Calculated properties

When an O atom (bonded to 1 Ga and 3 Zn; 2.83 Å from the defect) at an O vacancy (charge +2; the missing O was bonded to 1 Ga and 2 Zn; nearest metals Zn at 2.3 Å, Zn at 2.4 Å, Ga at 2.5 Å, Zn at 2.9 Å and Ga at 3.0 Å) in amorphous In-Ga-Zn oxide (In:Ga:Zn = 1:3:6) is calculated with LAK on r2SCAN geometries (remark: such values missed their lab check; a learned potential made the glass), the quadrupole coupling C_Q of ¹⁷O is -2.49 MHz.
We ran r2SCAN with HSE06 band edges on Nb on Mg's site in MgAl2O4 spinel (Fd-3m) (remark: a charge may not be stable; the carriers may be the host's own; a further charge may be stable) and found that its lowest stable charge is -2 e.